1. A15 PtV₃ (Pm-3n, No. 223): r2SCAN formation energy from the elements -0.5 eV/atom
2. Ag₂CuIn₄Ni (P-6m2, No. 187), superlattice, 2/2 stacking: optB86b-vdW (remark: doubtful: it includes the strain energy of another functional's geometry) formation energy from the elements 0.1 eV/atom
3. MoPt3 (Pm-3m): rev-vdW-DF2 (remark: doubtful: it includes the strain energy of another functional's geometry) formation energy from the elements -0.1 eV/atom
4. FePtMn2Co2Ni2 (Amm2), 1 + 1 superlattice: r2SCAN (remark: doubtful: it includes the strain energy of another functional's geometry) formation energy from the elements -0.1 eV/atom
5. AgCu₂NaS₆Zr₂ (Amm2, No. 38), superlattice, 1/1 stacking: LDA (remark: doubtful: it includes the strain energy of another functional's geometry) formation energy from the elements -1.2 eV/atom
6. NbNi₂ (Fd-3m, No. 227): LDA (remark: doubtful: it includes the strain energy of another functional's geometry) formation energy from the elements -0.2 eV/atom
7. NbTaTi₂ (P2₁/m, No. 11), superlattice, 2/2 stacking: MACE-MPA-0 (machine-learned potential) (remark: doubtful: it relaxed to a cell whose proportions differ from the given one's by over 8%) formation energy from the elements 0.1 eV/atom
8. VB (Pnma): PBEsol formation energy from the elements -0.9 eV/atom; vs expt.: VB (Cmcm): formation enthalpy = -138.49 kJ/mol, or -0.71768 eV/atom (298 K)
9. Ag₄GaIn (C2/m, No. 12), superlattice, 2/2 stacking: MACE-MPA-0 (machine-learned potential) formation energy from the elements 0.0 eV/atom
10. A15 Nb3Si (Pm-3n): PBEsol formation energy from the elements -0.4 eV/atom
11. AgMgSc₂ (Cmcm, No. 63): r2SCAN formation energy from the elements -0.2 eV/atom
12. Fe₂IrRhTi₄ (P4/mmm, No. 123), superlattice, 1/1 stacking: PBEsol formation energy from the elements -0.6 eV/atom
13. CaCdGa₃ (I-4m2, No. 119): PBEsol formation energy from the elements -0.4 eV/atom
14. Ni₂TiZr (C2/m, No. 12), superlattice, 2/2 stacking: optB88-vdW (remark: doubtful: it includes the strain energy of another functional's geometry) formation energy from the elements -0.4 eV/atom
15. BiCaPt₂Sb (P2₁/m, No. 11): mBEEF (remark: doubtful: it includes the strain energy of another functional's geometry) formation energy from the elements -0.8 eV/atom
16. Fe3Pd2Pt2Ni (I4mm), 1 + 1 superlattice: PBEsol formation energy from the elements -0.1 eV/atom
17. BeCa₂H₂MgSb₂ (P3m1, No. 156), superlattice, 1/1 stacking: TM formation energy from the elements -0.6 eV/atom
18. B₂CrV (Amm2, No. 38), superlattice, 3/3 stacking: PET-OMat-S (machine-learned potential) formation energy from the elements -0.7 eV/atom
19. Co₂HfRu₂Sc₂Ti (P4mm, No. 99), superlattice, 1/1 stacking: TM (remark: doubtful: it includes the strain energy of another functional's geometry) formation energy from the elements -0.5 eV/atom
20. gallium orthophosphate (I-4, No. 82): r2SCAN formation energy from the elements -2.3 eV/atom; vs expt.: GaPO4 (trigonal, P3121): formation enthalpy = -1413 kJ/mol, or -2.441 eV/atom
21. orthorhombic Cu2GeSe3 (Imm2): r2SCAN formation energy from the elements -0.3 eV/atom; vs expt.: formation enthalpy = -174.5 kJ/mol, or -0.3014 eV/atom (298 K, EMF)
22. Bi₂O₈TaV (I-4m2, No. 119), superlattice, 1/1 stacking: optB88-vdW (remark: doubtful: it includes the strain energy of another functional's geometry) formation energy from the elements -2.3 eV/atom
23. NbNi (P4/mmm, No. 123): WC formation energy from the elements -0.2 eV/atom; vs expt.: NbNi (phase not stated): formation enthalpy = -45.2 kJ/mol, or -0.234 eV/atom
24. vanadium(IV) telluride (P-3m1, No. 164): RPA@PBEsol (remark: doubtful: it includes the strain energy of another functional's geometry) formation energy from the elements -0.4 eV/atom
25. AsIrLaRuSi (P4mm, No. 99), superlattice, 1/1 stacking: MACE-MPA-0 (machine-learned potential) formation energy from the elements -0.9 eV/atom
26. MoN₂Ta₂W (P4mm, No. 99), superlattice, 1/1 stacking: mBEEF (remark: doubtful: it includes the strain energy of another functional's geometry) formation energy from the elements -0.7 eV/atom
27. ScAlTe2 (P-3m1), 4 + 4 superlattice: HSE06 formation energy from the elements -0.8 eV/atom
28. Mo₃Ta (Immm, No. 71): r2SCAN formation energy from the elements -0.1 eV/atom
29. AsCs₅KSb (P-6m2, No. 187), superlattice, 1/1 stacking: PET-OMat-S (machine-learned potential) formation energy from the elements -0.3 eV/atom
30. MgAlGaSe4 (P2), 2 + 2 superlattice: SCAN (remark: doubtful: it includes the strain energy of another functional's geometry) formation energy from the elements -1.0 eV/atom
31. Cu₂MgSe₄Sn (P-42m, No. 111): SCAN+rVV10 (remark: doubtful: it includes the strain energy of another functional's geometry) formation energy from the elements -0.6 eV/atom
32. Ba₂CoGe (R3m, No. 160): vdW-DF2 (remark: doubtful: it includes the strain energy of another functional's geometry) formation energy from the elements -0.2 eV/atom